Task: estimate the r2SCAN result for gallium aluminum nitride (Ga2AlN3) (space group #156) (ordered, space group P3m1, 17% unlike pairs).
Answer: heat of formation -1.0 eV/atom

Task: estimate the PET-OMat-S (machine-learned potential) result for ordered Ta0.25Nb0.75P (space group #9) (ordered, space group Cc, 50% unlike pairs).
Answer: bulk modulus K 189 GPa

Q: What does HSE06 give for CrNbAs2Cl2 (space group P2/m)?
A: The maximum local spin moment is 2.524 μ_B.

Q: What does revTPSS give for L12 Ni3Ge (space group Pm-3m) (remark: doubtful)?
A: The density of states N(E) averaged over approximately E_F ± 0.2 eV is 0.480 states/eV per atom.